Simulation summary

[r²SCAN+rVV10 with HSE06 band edges] cubic SrF2(111)/trigonal BaMg2Sb2(0001) heterostructure: valence-band edge of SrF2 above that of BaMg2Sb2 = -5.92 eV, conduction-band edge of SrF2 above that of BaMg2Sb2 = 1.98 eV
[r²SCAN+rVV10 with HSE06 band edges] Fm-3m KBr(110) on R-3m RbLaO2(0001), fit 2: valence-band edge of KBr above that of RbLaO2 = -3.77 eV, conduction-band edge of KBr above that of RbLaO2 = -3.00 eV
[r²SCAN+rVV10 with HSE06 band edges] scheelite-type CaZnF4(001)/orthorhombic GeAsSe(001) heterostructure: valence-band edge of CaZnF4 above that of GeAsSe = -3.88 eV, conduction-band edge of CaZnF4 above that of GeAsSe = 1.66 eV
[r²SCAN+rVV10 with HSE06 band edges] Fm-3m Li3Sb(111) on P-3m1 La2O2S(0001): valence-band edge of Li3Sb above that of La2O2S = 3.02 eV, conduction-band edge of Li3Sb above that of La2O2S = -0.0388 eV